Crystal  Space group  Case  Functional  Remark  Result
hexagonal B2OS2  No. 194  -  rev-vdW-DF2  -  net magnetization 0.00 Bohr magnetons per atom
tetragonal silicon disulfide (SiS2)  No. 122  (1 1 2) face  r²SCAN  may be polar  specific surface energy 0.49 J m-2
orthorhombic TcMn3B4  No. 36  -  r²SCAN  -  crystallographic density Dx 7.10 g/cm³; energy above the lowest-energy combination of other phases 0 meV atom⁻¹; atomization energy per atom 5.54 eV/atom; electronic DOS g(EF) 0.29 per eV per atom
hexagonal InMo3Te3  No. 176  -  r²SCAN  -  net magnetization 0.00 Bohr magnetons per atom